Simulation summary

## H-passivated Si(100)-2×1 surface made up of H–Si–Si–H dimers, band of the umbrella of CH3 bonded to O (mixed with the antisymmetric deformation of CH3 bonded to O; 3 modes per cell) at the reacting site after the step Si-H* + Si(nPr)(OMe)3 → Si-Si(nPr)(OMe)2* + MeOH, 1.2 nm² cell
GGA-PBEsol results
remark: not checked against measurements; the product may have lower forms; rough, from few k-points
infrared intensity (per cell, summed over both in-plane directions): 49 km/mol